Calculated properties

Compound; Space group; System; Functional; Density of states within about 0.4 eV of the Fermi level [states/eV per atom]
Al2PAs; R-3m; -; LDA; 0.335
Hf2SSe2Te; -; two-dimensional crystal; r2SCAN+rVV10; 0.078
TaNbN2; P-6m2; neutral tantalum-on-niobium antisite (Ta_Nb), 36-atom cell; PBEsol; 0.087
CsCd4As3; R-3m; -; r2SCAN; 0.071